Computed values

Within r²SCAN on r²SCAN+rVV10 geometries, a C atom (in C6H10; bonded to 2 C, and to Si of the surface) of reacted 3-hexyne (turned into C7H13 (with CH3 from the slab, on Si)) on amorphous SiO2 with 4.1 Si-CH3 per nm² (coverage 0.69 per nm²) (remark: one small patch, and a learned potential made the glass; other products may be lower) is found to have a ground-state Bader charge of C of -0.84 e, an atoms-in-molecules (AIM) charge on C with the core vacancy present and its charge counted of -1.48 e and an adsorbate's uptake of Bader electrons in response to core ionisation (overstates the charge transfer) of 0.41. Within r²SCAN on r²SCAN+rVV10 geometries, a C atom (bonded to 3 H and N; one of 6 alike) of intact adsorbed ZrCp(NMe2)3 on clean MgO(100) slab (coverage = 0.71/nm2) (remark: a bond of the surface opens) is found to have a ground-state Bader charge of C of 0.31 e, an atoms-in-molecules (AIM) charge on C with the core vacancy present and its charge counted of -0.78 e, an adsorbate's uptake of Bader electrons in response to core ionisation (overstates the charge transfer) of 0.14 and a range of initial-state C 1s core-level shifts among like atoms (max − min) of 0.21 eV. Within r²SCAN on r²SCAN+rVV10 geometries, a C atom (in CH3; bonded to 3 H, and to 3 Ru of the surface) of reacted AlHMe2 (split into CH4Al (on Ru) and CH3 (on Ru)) on pristine ruthenium (0001) substrate (coverage = 0.99/nm2) (remark: other products may be lower) is found to have a ground-state Bader charge of C of -0.46 e, an atoms-in-molecules (AIM) charge on C with the core vacancy present and its charge counted of -1.19 e and an adsorbate's uptake of Bader electrons in response to core ionisation (overstates the charge transfer) of 0.69. Within r²SCAN on r²SCAN+rVV10 geometries, a C atom (bonded to O and Co, and to Ni of the surface) of intact adsorbed Co(CO)3(NO) on bare, unpassivated NiSi(010) (space group No. 62, Pnma setting, b shortest) (coverage = 0.89/nm2) (remark: the thin slab distorts; the surface is metastable, as it has a lower form; partly dissociated, with a bond stretched by over 18%; a bond of the surface opens) is found to have a ground-state Bader charge of C of 0.86 e, an atoms-in-molecules (AIM) charge on C with the core vacancy present and its charge counted of 0.22 e and an adsorbate's uptake of Bader electrons in response to core ionisation (overstates the charge transfer) of 0.97. Within r²SCAN (VASP), C on Ge's site at the I3 (T2) stacking fault on (0001) in Ge in P63/mmc (charge 0) is found to have a Bader charge on C at the site closest to the fault plane of -1.1 e, a d$_{min}$(C–Ge) at the site closest to the fault plane of 2.102 Å, a C off-site displacement (site nearest the fault plane) of 0.02 Å, a Bader charge of C far from the fault of -1.2 e, a shortest C–Ge bond length far from the fault of 2.100 Å and an off-center displacement of C far from the fault of 0.01 Å. A C atom (bonded to O and Mo, and to 3 Mo of the surface; C-O 1.25 Å, C-Mo 2.26 Å, C-surface Mo 2.07 to 2.62 Å) of intact adsorbed Mo(CO)6 on bare Mo(110) (coverage 0.89 per nm²) was studied in r²SCAN on r²SCAN+rVV10 geometries (remark: partly dissociated, with a bond stretched by over 18%), where its ground-state Bader charge of C equals 0.20 e, its atoms-in-molecules (AIM) charge on C with the core vacancy present and its charge counted equals -0.43 e and its adsorbate's uptake of Bader electrons in response to core ionisation (overstates the charge transfer) equals 1.06. Within r2SCAN, cleavage through a sheet of interstitial C in the (111) plane of Al (aluminium) in Fm$\bar{3}$m (C coverage 3.63 atoms nm⁻² or 1 per 4 primitive 1×1 cells of the plane, no net cell charge, cut through a 2.30 Å interlayer gap, C embedded in the bulk before separation) is found to have a C Bader charge of -3.43 e, a shortest carbon-aluminum distance of 2.062 Å and an expansion perpendicular to the sheet of 0.12 Å. A C atom (bonded to 3 H and N; C-N 1.46 Å) of intact adsorbed Mo(NMe2)4 on amorphous Al$_2$O$_3$ surface at a coverage of 7.2 OH per nm² (coverage = 0.90/nm2) was studied in r²SCAN on r²SCAN+rVV10 geometries (remark: one small patch, and a learned potential made the glass; the surface is metastable, as it has a lower form; at best metastable, as a reacted form is lower), where its ground-state Bader charge of C equals 0.28 e, its atoms-in-molecules (AIM) charge on C with the core vacancy present and its charge counted equals -0.81 e and its adsorbate's uptake of Bader electrons in response to core ionisation (overstates the charge transfer) equals 0.08.